Computed values

Q: What does r²SCAN give for ZnCd3TeSe2S (space group Cm)?
A: The electron band mass is 0.11 m_0.

Task: estimate the PW91 result for the (11-20) surface of wurtzite indium mononitride (space group P6_3mc) (7.1 Å thin film).
Answer: computed energy gap 0.58 eV
As measured, bulk InN (P63mc) has a band gap of 0.68 eV (300 K, direct).

Task: estimate the PBE result for the (010) surface of Ti2N2O (space group Cmc21) (9.1 Å film).
Answer: specific surface energy 1.31 J/m2

Task: estimate the PBE result for the (101) surface of Zr4CuHg (space group P4/mmm) (12.4 Å thin film).
Answer: specific surface energy 1.67 J/m2

Task: estimate the SCAN result for the (100) surface of NaAlGe (space group P4/nmm) (10.5 Å thin film).
Answer: DOS within ~0.2 eV of E_F 0.174 states/eV per atom

Task: estimate the PBE result for the (111) surface of fluorite CdF2 (space group Fm-3m) (9.5 Å film).
Answer: nearest-neighbor distance averaged over all atoms 2.374 Å, film thickness t from the outermost nuclear positions 7.933 Å and minimum nearest-neighbour distance 2.373 Å

Q: What does PBEsol+D3 give for the (100) surface of CaBe2Ge2 (space group P4/nmm) (6.0 Å thin film)?
A: The electron work function is 4.19 eV.

Task: estimate the PBEsol result for Na3Sn (space group I4/mmm).
Answer: DOS within ~0.2 eV of E_F 0.338 states/eV per atom and avg. Fermi velocity v_F 6.933 10⁵ m/s

Task: estimate the PBEsol result for the (001) surface of C49 titanium disilicide (8.8 Å thin film) (remark: doubtful: it includes the strain energy of another functional's geometry).
Answer: specific surface energy 1.84 J/m2

Q: What does PBE give for double perovskite Sr2LiReO6 (space group Fm-3m)?
A: The ⟨ε_∞⟩ is 4.883, the long-wavelength index of refraction (isotropic average) is 2.210 and the signed birefringence (n_ε − n_ω) is 0.000.

Q: What does MEAM (force field) give for CoCu (space group C2/m)?
A: The average volume per atom is 11.6 Å3/atom.

Q: What does vdW-DF-cx give for FeNiB2 (space group P2_1/m)?
A: The computed energy gap is 0.00 eV.